Crystal  Space group  Theory  Net magnetic moment [μB per atom]
CeAgO  P4/nmm  PBEsol+U  0.3